Calculated properties

formula  space group  system  functional  formation energy with Fermi level at valence band top (charge +1) [eV]  formation energy with Fermi level at valence band top (charge 0) [eV]  formation energy with Fermi level at valence band top (charge -1) [eV]
SrCaZnP₂  Cmc2₁  Li at the Zn position, growth conditions most conducive to defect formation  r2SCAN with HSE06 band edges  1.46  0.71  0.74